Computed values

We ran HSE12s on an isolated sheet of Nb1 S10 W4 [No. 8] (layer count 2) and found that its theoretical band gap is 0.00 eV.
When a neutral Mn-on-Fe antisite defect in Fe1 Mn1 O6 Sr2 [No. 123] (40 atoms/cell) is calculated with PBEsol+DMFT, the largest screened d-shell local moment in the paramagnetic phase is 3.632 μ_B and the largest instantaneous d-shell magnetic moment is 3.810 μ_B.
We ran PBEsol on a neutral Au-on-Al antisite defect (site 1 of 4) in Al8 Au4 Ca1 Si1 [No. 99] (28-atom simulation cell, with respect to the elemental phases) and found that its ΔEf is -0.22 eV.
When the Ge2 Sn1 (100) surface [No. 12] (18.9-Å-thick slab passivated with hydrogen) is calculated with r2SCAN+rVV10, the ionisation energy is 4.35 eV.
When a Te-for-Se substitution (3-fold site) in Chevrel-phase Mo3Se4 (x_Te = 3.12%) is calculated with HSE06 (remark: doubtful), the theoretical electronic gap between occupied and empty levels is 0.220 eV.
We ran HSE03 on CeNiZn [P-62m] and found that its DOS near EF (about ±0.4 eV) is 0.922 states/eV per atom.
We ran LDA on an I-for-Te substitution in Sc2 Se1 Te1 [No. 194] (1 out of 8) (remark: doubtful: it includes the strain energy of another functional's geometry) and found that its energy of substitution is 0.58 eV.
We ran r2SCAN on Ca5 Ir3 O6 S6 [No. 189] and found that its DOS spin polarization near EF is -26.54 %, its elastic stiffness coefficient c11 is 61.61 GPa, its elastic stiffness coefficient c12 is 92.37 GPa, its elastic stiffness coefficient c13 is 45.09 GPa, its elastic stiffness coefficient c33 is 219.4 GPa and its elastic stiffness coefficient c44 is 40.36 GPa.